First-principles data

## Ti₃NbGe₈ (titanium niobium germanide) (C222), Hf substituting for Nb, site fraction 1/4
r2SCAN+SOC results
density of states within about 0.4 eV of the Fermi level: 0.304 states/eV per atom

## Nb2W5C7 (P-6m2), B substituting for C (site 2 of 4), 4.76% B
DFT-PBEsol results
density of states within about 0.4 eV of the Fermi level: 0.398 states/eV per atom

## La₃GeSe₂ (Immm)
hybrid DFT (HSE06) results
density of states within about 0.4 eV of the Fermi level: 0.289 states/eV per atom

## RuCo5Al6 (C2/m), Ni substituting for Co (site 1 of 3), 1 in 15
r2SCAN+rVV10 results
density of states within about 0.4 eV of the Fermi level: 0.294 states/eV per atom

## ZrI2Cl (Amm2), S substituting for I (site 2 of 3), 1 in 16
rVV10 results
density of states within about 0.4 eV of the Fermi level: 0.420 states/eV per atom

## La-Ir-Ga compound LaIr₂Ga₂ (I4/mmm), neutral La antisite on the Ga site, periodic cell with 25 atoms
DFT-PBEsol results
density of states within about 0.4 eV of the Fermi level: 0.427 states/eV per atom

## In6P2As3Sb (P3m1), neutral Sb-on-In antisite (site 3 of 6), 36-atom cell
hybrid DFT (HSE06) results
density of states within about 0.4 eV of the Fermi level: 0.360 states/eV per atom

## V₂PtSi₂ (vanadium platinum silicide) (P4/mbm), Mo substituting for vanadium, site fraction 1/12
HSEsol results
density of states within about 0.4 eV of the Fermi level: 0.472 states/eV per atom

## Ga₂InNAs₂ (Imm2)
DFT (r2SCAN) results
density of states within about 0.4 eV of the Fermi level: 0.066 states/eV per atom

## RuCo8S8 (I4/mmm)
DFT-PBEsol results
density of states within about 0.4 eV of the Fermi level: 0.576 states/eV per atom

## La-Zn-Pb compound La₅ZnPb₃ (P6₃/mcm), neutral Pb antisite on the Zn site, periodic cell with 36 atoms
DFT (r2SCAN) results
density of states within about 0.4 eV of the Fermi level: 0.967 states/eV per atom

## YCu₃P₂ (yttrium copper phosphide) (P1̄), neutral P-site vacancy (5-fold site), periodic cell with 24 atoms
DFT (r2SCAN) results
remark: doubtful: this method may have relaxed the cell to another structure than the given one
density of states within about 0.4 eV of the Fermi level: 0.200 states/eV per atom

## CaSc₄Se₅ (calcium scandium selenide) (C2/m), neutral Se-site vacancy (next to 6 Sc), periodic cell with 30 atoms
hybrid DFT (HSE06) results
density of states within about 0.4 eV of the Fermi level: 0.430 states/eV per atom

## Al₈C₃N₄ (R3̄m), Cl substituting for N (site 2 of 2), site fraction 1/12
HLE17 results
density of states within about 0.4 eV of the Fermi level: 0.103 states/eV per atom

## Ba-Ca-Mg-Au compound BaCaMgAu₂ (I4̄m2)
DFT (LDA) results
density of states within about 0.4 eV of the Fermi level: 0.619 states/eV per atom

## Hf5IrNi2 (Fmmm), neutral Hf vacancy (15-fold site), 32-atom cell
DFT-PBEsol results
density of states within about 0.4 eV of the Fermi level: 1.004 states/eV per atom

## LaYGaAl (F-43m)
DFT (r2SCAN) results
density of states within about 0.4 eV of the Fermi level: 0.432 states/eV per atom

## Mg-Pt-Sn compound MgPt₆Sn (P4/mmm)
rev-vdW-DF2 results
density of states within about 0.4 eV of the Fermi level: 0.622 states/eV per atom

## Co-Ag-Cu compound Co₃AgCu₃ (P6₃mc)
DFT-PBEsol results
density of states within about 0.4 eV of the Fermi level: 0.734 states/eV per atom
spin polarisation near the Fermi level: -53.04 %
largest spin moment on one atom: 1.602 μB

## Pd-In compound Pd₃In (Fmmm)
vdW-DF3-opt2 results
density of states within about 0.4 eV of the Fermi level: 0.569 states/eV per atom

## Ba₂Pt₃ZnSi₄ (barium platinum zinc silicide) (P4̄m2)
GAM results
density of states within about 0.4 eV of the Fermi level: 0.456 states/eV per atom

## Pd-Au-Bi compound Pd₁₂Au₃Bi (P4/mmm), Li substituting for Pd (site 3 of 5), site fraction 1/24
SCAN+rVV10 results
density of states within about 0.4 eV of the Fermi level: 0.997 states/eV per atom

## ordered ScTe₀.₅S₀.₅ (P6₃/mmc), neutral S-site vacancy, periodic cell with 32 atoms
HSE12s results
density of states within about 0.4 eV of the Fermi level: 0.415 states/eV per atom

## Zr4GaC3 (P63/mmc), neutral Ga-on-Zr antisite (6-fold site), 48-atom cell
hybrid DFT (HSE06) results
density of states within about 0.4 eV of the Fermi level: 0.184 states/eV per atom

## Pb₂AsI (R3m), neutral H interstitial, periodic cell with 28 atoms
hybrid DFT (HSE06) results
density of states within about 0.4 eV of the Fermi level: 0.136 states/eV per atom

## Pt-Cu compound Pt₇Cu (Fm3̄m), Zr substituting for Cu, site fraction 1/4
HISS results
remark: doubtful
density of states within about 0.4 eV of the Fermi level: 0.749 states/eV per atom

## TaPd6Bi (P4/mmm), Pt substituting for Pd (next to 8 Pd and 4 Ta), 1 in 24
optPBE-vdW results
density of states within about 0.4 eV of the Fermi level: 0.574 states/eV per atom

## Hf-Ta-Ir compound Hf₂TaIr (P4/mmm), Pt substituting for Ir, site fraction 1/8
hybrid DFT (HSE06) results
density of states within about 0.4 eV of the Fermi level: 0.626 states/eV per atom

## Sc₃Ag₄Ge₂ (scandium silver germanide) (P31m), neutral Ge-site vacancy, periodic cell with 27 atoms
DFT-PBEsol results
density of states within about 0.4 eV of the Fermi level: 0.546 states/eV per atom

## Pt-Ni compound Pt₃Ni (Pmmm)
DFT (r2SCAN) results
density of states within about 0.4 eV of the Fermi level: 1.176 states/eV per atom
spin polarisation near the Fermi level: -32.57 %
largest spin moment on one atom: 0.973 μB

## Y-Pt-Sn compound Y₂Pt₂Sn (P4/mbm)
TPSS results
density of states within about 0.4 eV of the Fermi level: 0.530 states/eV per atom

## MgNi2AuN (P4/mmm)
DFT-PBEsol results
density of states within about 0.4 eV of the Fermi level: 0.664 states/eV per atom